{"formula": "PtNiGeSi(0 1 0) surface", "sg": "Pmc2_1", "case": "film thickness 11.8 Å", "xc": "DFT-LDA", "density of states within about 0.2 eV of the Fermi energy [states/eV per atom]": 0.474}
{"formula": "α-Ta(1 1 1) surface", "case": "film thickness 6.6 Å", "xc": "GGA-PBEsol", "density of states within about 0.2 eV of the Fermi energy [states/eV per atom]": 1.150}
{"formula": "MgBrI", "case": "2D slab", "xc": "GGA-PBEsol", "ionization potential (IP) [eV]": 6.18}
{"formula": "Ta2O5", "sg": "Cmmm", "case": "(010) surface, 19.7 Å film", "xc": "GGA-PBEsol", "ionization potential (IP) [eV]": 5.66}
{"formula": "SnSSe", "sg": "C2/m", "xc": "DFT-LDA", "volume per atom [Å^3/atom]": 23.8}
{"formula": "MgCd4ZnS6", "sg": "Pm", "xc": "MACE-MPA-0 (machine-learned potential)", "Hill-averaged shear modulus GH [GPa]": 17.47, "isotropic Young's modulus in the Voigt–Reuss–Hill (VRH) scheme [GPa]": 47.28, "highest zone-center phonon frequency of the computed cell [cm^-1]": 327.4, "Poisson's ratio (Voigt–Reuss–Hill average)": 0.353, "polycrystalline longitudinal elastic wave velocity vl [km/s]": 4.326, "S-wave velocity of the polycrystalline material [km/s]": 2.062}
{"formula": "Li2FeCoO4", "sg": "C2/m", "xc": "MACE-MPA-0 (machine-learned potential)", "volume per atom [Å^3/atom]": 9.2}
{"formula": "KMgBi", "case": "(100) slab, approximately 7 Å thick, indexed in the ordered unit cell, with In on the outermost K sites", "xc": "PBE+rVV10L", "ionization potential (IP) [eV]": 4.49}